Computed values

Task: estimate the DFT (r2SCAN) result for W replacing Si in orthorhombic ZrSi2 [Cmcm] (Si site, Wyckoff 4c, nearest neighbor Si, d_NN = 2.60 Å) (remark: not checked against measurements).
Answer: relative formation energy of W (most stable site = 0) under extreme Zr-rich conditions, at which a native defect forms at no energy cost 0.72 eV, relative formation energy of W (most stable site = 0) under extreme Si-rich conditions, at which a native defect forms at no energy cost 4.53 eV and defect formation energy relative to the lowest-energy W site, with chemical potentials halfway between their extremes 2.18 eV

Q: What does PBE0-D3(BJ)//ωB97X-D3(BJ) give for the electron-induced dipolar dissociation of gaseous ReOF into F⁻ and ReO⁺ (remark: not checked against measurements; a ground state's spin is unsure)?
A: The 0 K thermochemical threshold energy is 10.97 eV.

Task: estimate the rev-vdW-DF2//r2SCAN+rVV10 result for the reaction [C4H9O3P]H* + Hf(MeCp)2Me(OMe) → [C4H9O3P]Hf(MeCp)2(OMe)* + CH4 (Hf(MeCp)2Me(OMe) = methoxo(methyl)bis(methylcyclopentadienyl)hafnium) at a full inhibitor layer of butylphosphonic acid (bound by BuPO3H2 + OH* → PC4H10O3* + H2O; 3.4 per nm²) on amorphous SiO2 with 4.1 OH per nm² (1.45 nm² cell) (remark: not checked against measurements; a spectator ligand has slipped on or left its metal; one patch of a glass that a learned potential made; the slab has a lower form).
Answer: energy of the adsorbed products relative to the separated reactants -1.87 eV

Task: estimate the LAK on r2SCAN geometries result for an O atom (bonded to 2 In and 1 Ga; to 2 In, 1 Ga and 1 Zn without the defect; 3.00 Å from the defect) at interstitial H (charge +1; as a hydroxyl; nearest metals In at 2.6 Å, In at 2.7 Å, Zn at 2.8 Å, Zn at 3.0 Å and In at 3.1 Å) in low-density amorphous InGaZnO4 (5.53 g/cm³) (remark: such values missed their lab check; a learned potential made the glass).
Answer: ¹⁷O quadrupolar coupling constant C_Q 5.83 MHz

Q: What does HISS give for V_In with added H near the a-Al2O3/a-In3GaZn2O8 interface (d_int = 2.3 Å (in a-In3GaZn2O8, from interface #1)) (remark: one site in one model; the defect moves or rebonds away from this site; the passivant doesn't stay bonded at the defect; not checked against measurements)?
A: The DFT reaction energy of passivation against H2 molecules, E_F at mid-gap in amorphous In3GaZn2O8 (negative values exothermic) is -2.62 eV.

Q: What does DFT (r2SCAN) give for copper grain boundary diffusion in fcc aluminum at the Σ9 (221)[1-10] symmetric tilt GB (remark: this method missed its lab check)?
A: The migration energy of the Cu–vacancy pair on Al sites along [1-10] is 0.53 eV, the migration energy of the Cu–vacancy pair on Al sites along [11-4] is 0.88 eV, the activation energy for migration of the Cu interstitial or interstitialcy along [1-10] is 0.57 eV and the activation energy for migration of the Cu interstitial or interstitialcy along [11-4] is 1.28 eV.

Task: estimate the r2SCAN+rVV10 result for a single H adatom on the Ag(111) surface (remark: not checked against measurements).
Answer: E_b of the adatom relative to the free atom (negative = bound) -2.181 eV

Task: estimate the ωB97M-V//ωB97X-D3(BJ) result for the gas-phase release of a singly charged iodine cation from HfCl3I⁺ to form HfCl3 (remark: not checked against measurements; includes a large, rough spin-orbit shift).
Answer: dissociation energy D_0 4.07 eV

Task: estimate the optB88-vdW on rev-vdW-DF2 geometries result for an ordered monolayer of the thiol C11H22S (R-SH → RS* + ½ H2, R = undec-10-enyl) on bare Mo(110) surface (3.58 molecules/nm², 1 per cell) (remark: not checked against measurements; noisy by about 0.05 eV).
Answer: substrate workfunction (WF) before SAM deposition 4.85 eV

Task: estimate the r2SCAN+rVV10 result for single Cu atom on free-standing ML 1H-MoS2 with an in-plane S divacancy, both vacancies in the top face at adjacent sites (as-landed position, atom supplied from below).
Answer: net Bader charge of Cu 0.58 e, Hirshfeld-partitioned spin magnetization on Cu 0.03 μB, total magnetic moment 1 μB, shortest Cu-S distance 2.22 Å and shortest Cu-Mo distance 2.66 Å

Q: What does PBE0-D3(BJ)//ωB97X-D3(BJ) give for the gas-phase ion-pair formation e⁻ + ZrCl3(SMe) → ZrCl2(SMe)⁺ + Cl⁻ + e⁻ (remark: not checked against measurements)?
A: The 0 K thermochemical threshold energy is 8.62 eV.

Q: What does ωB97M-V//ωB97X-D3(BJ) give for the gas-phase dissociative electron attachment e⁻ + Si(vinyl)F2 → SiF2 + C2H3⁻ (remark: not checked against measurements)?
A: The 0 K thermochemical threshold energy is 1.22 eV.

Task: estimate the hybrid DFT (HSE06) result for a H–Ti defect pair (H_i–Ti_Si) in β-Si3N4 [P6_3/m] (charge -2, spin 1/2, about Cs symmetry, nucleus: H with 2 Si at 1.75 Å and 1 Ti at 1.78 Å, part of the defect, 1.78 Å from the atom with the most spin).
Answer: isotropic component of the ¹H hyperfine tensor -15.7 MHz, electron–nuclear dipolar coupling A_dip of ¹H (A∥ = A_iso + 2A_dip) 11.1 MHz, Voronoi spin population of the atom 0.013 electrons and local s-channel spin population (PAW-sphere projection) -0.004 electrons

Q: What does ωB97M-V//r2SCAN+rVV10 give for SOCl2 on clean monoclinic ZrO2(-111) (molecular adsorbate, areal density 0.75 nm⁻²) (remark: not checked against measurements; at best metastable, as a reacted form is lower in r2SCAN+rVV10)?
A: The adsorption energy, defined as E(adsorbate/surface) − E(surface) − E(free adsorbate) is -1.14 eV.

Q: What does B3LYP-D4/C-PCM with no outer waters give for the dication [MnCl(H2O)5]²⁺ in water (oct., mult. = 5)?
A: The Mn–Cl bond length is 2.207 Å, the distance from Mn to the nearest coordinated water oxygen is 2.001 Å and the d_max(Mn–OH2) is 2.196 Å.

Q: What does r2SCAN+rVV10 give for Hf0.5Zr0.5O2:Ti (12.5 cat%) in the monoclinic P21/c phase (in-plane lattice fixed to the polar phase's (001) plane at +2% biaxial strain, most stable orientation of this phase, one Hf14Zr14Ti4O64 special quasirandom structure)?
A: The average AIM (Bader) charge of Ti is 2.35 e, the average AIM (Bader) charge of Hf is 2.72 e, the average AIM (Bader) charge of Zr is 2.68 e and the average AIM (Bader) charge of O is -1.33 e.

Task: estimate the harmonic transition-state theory on optB88-vdW//rev-vdW-DF2 result for the reaction Ru(CO)4* → Ru(CO)3* + CO* on Al-terminated RuAl(100) precovered with 3.7 C2H5 per nm² (1.07 nm² of surface per periodic cell) (remark: the same calculation in rev-vdW-DF2 missed its lab check on clean surfaces' barriers; the layer rearranges into a higher form than its reference, and a lower one may exist; may be too fast, as any rise to the separated fragments isn't counted).
Answer: log10(s_r) at 300 °C, with s_r the reactive sticking coefficient without blocking by the layer 0.0

Q: What does ωB97M-V/SMD//B3LYP-D4 give for the cleavage of the Si–H bond in SiH2(SiH3)-H (Si cluster model) by aqueous OH⁻ (associative attack at 1 molar etchant, with 3 more water molecules included explicitly) (remark: this method missed its lab check)?
A: The free energy of activation ΔG_act (25 °C, max. rise from reactants or any prior minimum) is 64.9 kJ/mol, the log10 of the reaction rate per bond in 1/s from the Eyring equation at 25 °C with 1 M etchant is 1.4 and the log k_2 (Eyring, per bond, k_2 in M⁻¹ s⁻¹, 25 °C, infinite dilution) is 1.4.

Task: estimate the r2SCAN + transition-state theory with a kT/h prefactor result for a Ga DB (As_2O back-bonded) near Al2O3/In0.5Ga0.5As(001) with cation termination (0.5 Å into the In0.5Ga0.5As from interface 1, the upper cation-terminated (001) face of In0.5Ga0.5As against Al2O3, total charge +1, reaction: Ga-H → bare Ga + H in a nearby bond) (remark: one path at one site in one model; the bonds that change differ from those named; a higher saddle may be missing; not checked against measurements).
Answer: zero-point-corrected log10 of the reverse reaction rate in s⁻¹ at 125 °C 1.5 and zero-point-corrected log10 of the reverse reaction rate in s⁻¹ at 400 °C 6.4

Q: What does r2SCAN+rVV10 give for a loss peak (mostly the O-H stretch of OH bonded to Hf) in the infrared difference spectrum (after less before, reacting groups only, field normal to the surface, 20 cm-1 line width) of the step O-H* + WF6 → O-WF5* + HF on hydroxylated monoclinic HfO2(-111) with terminal and bridging OH densities of 2.3 and 2.3 nm⁻² respectively (cell covering 1.3 square nanometres) (remark: such values missed their lab check in r2SCAN+rVV10; the product may have lower forms)?
A: The ω_harm is 3809 cm⁻¹.

Q: What does r2SCAN+rVV10 give for AlN(10-10) from a bare start, with 1.1 N per nm² substituted, each by 3 F (simulation cell with a 0.93 nm² cross-section parallel to the surface)?
A: The valence band maximum of the slab's upper half relative to vacuum is -7.01 eV and the lowest unoccupied state in the upper half of the slab, referenced to the vacuum level is -3.25 eV.

Task: estimate the a collision-limit estimate on r2SCAN-D4//PBE0-D3(BJ) result for the gas-phase reaction [AlMe2(SH)]2 → 2 AlMe2(SH) (remark: not checked against measurements).
Answer: log10 of the upper limit to the high-pressure-limit rate constant (s⁻¹) at 200 °C 2.8, log10 of the upper limit to the high-pressure-limit rate constant (s⁻¹) at 300 °C 5.8 and log10 of the upper limit to the high-pressure-limit rate constant (s⁻¹) at 400 °C 7.9

Task: estimate the a collision-limit estimate on r2SCAN-D4//PBE0-D3(BJ) result for the gas-phase reaction HfCl3(OAc) → HfCl3 + OAc (remark: not checked against measurements).
Answer: log10 of the upper limit to the high-pressure-limit rate constant (s⁻¹) at 200 °C -37.0, log10 of the upper limit to the high-pressure-limit rate constant (s⁻¹) at 300 °C -27.2 and log10 of the upper limit to the high-pressure-limit rate constant (s⁻¹) at 400 °C -20.3

Q: What does ωB97M-V//ωB97X-D3(BJ) give for the gas-phase dissociation La(iPr-fmd)2⁻ → La(iPr-fmd) + iPr-fmd⁻ (iPr-fmd: N,N'-diisopropylformamidinato) (remark: not checked against measurements; a ground state's spin is unsure)?
A: The dissociation energy D_0 is 2.88 eV.